Calculations on Na4Tl4As3P in P1 with PET-OMAD-S (machine-learned potential) yield a formation enthalpy of -0.14 eV atom⁻¹.

With PET-OMat-S (machine-learned potential), we obtain for InScSe2 in P4/mmm a formation enthalpy of -0.93 eV atom⁻¹.

Calculations on Ag3SnTe4 in Pmn21 with PBEsol yield a formation enthalpy of -0.05 eV atom⁻¹.

With r2SCAN, we obtain for ordered ScSe0.2S0.8 in R-3m a formation enthalpy of -2.08 eV atom⁻¹.

With MACE-MPA-0 (machine-learned potential), we obtain for Cr4Fe in I4/m a formation enthalpy of 0.10 eV atom⁻¹.

With HSE06, we obtain for TiRuPtAl in I-4m2 a formation enthalpy of -1.11 eV atom⁻¹.

With SCAN+rVV10, we obtain for Cd2HgSnTe4 in P1 (remark: doubtful: it includes the strain energy of another functional's geometry) a formation enthalpy of -0.25 eV atom⁻¹.

With mBEEF, we obtain for Pt2Cu2Ga in R-3m (remark: doubtful: it includes the strain energy of another functional's geometry) a formation enthalpy of -0.11 eV atom⁻¹.

With r2SCAN, we obtain for Ba2Na3Se2Te2 in I4/mmm a formation enthalpy of -1.32 eV atom⁻¹.

With PBEsol, we obtain for Fe2Mo in P63/mmc (remark: doubtful) a formation enthalpy of -0.07 eV atom⁻¹.

With mBEEF, we obtain for Rb2Li2ZrS4 in C2 (remark: doubtful: it includes the strain energy of another functional's geometry) a formation enthalpy of -1.50 eV atom⁻¹.

With r2SCAN+rVV10, we obtain for PbBi4S7 in Cm a formation enthalpy of -0.51 eV atom⁻¹.